DFT results

At the GW (G0W0 from PBE) level, K3AlF6 (Fm-3m) (started as Immm) (remark: doubtful: differences from other cells or methods may come from unequal k-meshes, smearings or other settings) shows a theoretical band gap of 10.33 eV.
At the DSH level, SrB2S4 (R-3, #148) shows a theoretical band gap of 4.85 eV.
At the DFT-HSE06 level, TiCo2Al5 (P2/m, #10) shows a theoretical band gap of 0.00 eV.
According to DFT-r2SCAN, Ba5Mn5O13 (P4/m, #83) has a theoretical band gap of 0.00 eV.
At the DFT-HSE06 level, YFe2Ge2 (I4/mmm, #139) shows a theoretical band gap of 0.00 eV. In the lab, it shows a band gap of 0 eV (ThCr2Si2 type, a metal, no gap).
At the DD-RSH-CAM level, MgHg2ZnTe4 (P-4m2, #115) (uniaxial strain ∥ [001]: -1%) shows a theoretical band gap of 1.33 eV.
According to HSE12s, C9H6FNO3Se (P-1, #2) (at the lattice parameters of C9H6FNO3S) has a theoretical band gap of 3.90 eV.
At the TPSS level, W2Si3C5 (Imm2, #44) (uniaxial strain ∥ [010]: +3%) shows a theoretical band gap of 0.00 eV.